Calculated properties

near-interface trivalent silicon (two N back bonds, one O back bond), Si$_{4}$O$_{5}$N$_{2}$ on Si(001) (1.9 Å into the amorphous Si4O5N2 from interface 1, total charge 0, reaction: Si-H + H2S → Si-SH + H2) was studied in hybrid DFT (HSE06) (remark: one path at one site in one model; an end point may not be fully relaxed; not checked against measurements), where its energy of the initial state relative to the neutral passivated site alone and H2S in the gas equals 0.18 eV and its energy of the transition state relative to the neutral passivated site alone and H2S in the gas equals 2.48 eV.